Calculated properties

| Crystal | Case | Theory | Remark | Result |
|---|---|---|---|---|
| amorphous InGaZnO₄ generated with a cooling rate of 270 K/ps | Zn atom (bonded to 4 O; 3.28 Å from the defect) at an O vacancy (charge 0; the missing O was bonded to 2 In and 2 Zn; nearest metals In at 1.4 Å, Zn at 2.0 Å, Zn at 2.0 Å, Zn at 3.3 Å and Ga at 3.3 Å) | LAK on r2SCAN geometries | such values missed their lab check; a learned potential made the glass; the structure isn't a minimum in HSE06; includes a lasting rearrangement of the glass | ⁶⁷Zn quadrupolar coupling constant C_Q -15.0 MHz |
| the reaction CNH* → CN* + H* on Si-terminated PtSi(011) (axes b < a < c) | - | rev-vdW-DF2 | the saddle is mainly another motion than the bond's breaking | TS N···H distance (bond cleavage) 1.05 Å; imaginary frequency of the transition state (magnitude, rigid slab) 126 1/cm; Q_ads^TS (Bader, net) -0.45 e; zero-point vibrational energy correction to the forward reaction barrier -0.03 eV |